DFT results

rhombohedral InBiCr₂O₆ [R3, no. 146]
functional: rVV10+U
calculated band gap: 1.64 eV

orthorhombic NbMoN₂ [Imm2, no. 44]
functional: GGA-PBEsol
density of states within about 0.2 eV of the Fermi level: 0.359 states/eV per atom

hexagonal Ni₂In [P6₃/mmc, no. 194], under 6 GPa
functional: SCAN
remark: doubtful: the average over energy may be far from the value at the Fermi level itself, and can even change the other way
density of states within about 0.2 eV of the Fermi level: 0.624 states/eV per atom

cubic perovskite PbTiO₃
functional: r²SCAN
lattice constant a: 3.940 Å
density: 8.230 g/cm³
mean distance to the nearest neighbour: 2.133 Å
shortest distance from O to its first shell of neighbours: 1.970 Å
longest distance from O to its first shell of neighbours: 1.970 Å
lab value: a = 3.96 Å (cubic perovskite); PbTiO3 (P4mm): density 7.78 g/cm³ (ceramic)

tetragonal Li₄Ti₂SiGeO₁₀ [P4̄m2, no. 115]
functional: PET-MAD-S 1.6 (machine-learned potential)
volume: 10.4 Å³ per atom

ZnTiCl6 [R-3]
functional: PET-MAD-S 1.6 (machine-learned potential)
elastic constant C44: 21.33 GPa
Poisson's ratio (Hill average): 0.232
longitudinal speed of sound in a polycrystal: 4.462 km/s
transverse speed of sound in a polycrystal: 2.635 km/s
elastic Debye temperature: 310.8 K

CsSc2CrF10 [Pmma]
functional: r²SCAN
largest spin moment on one atom: 2.870 μB

monoclinic Rb₂Fe₃HfF₁₂ [C2/m, no. 12]
functional: r²SCAN
magnetic moment: 0.22 μB per atom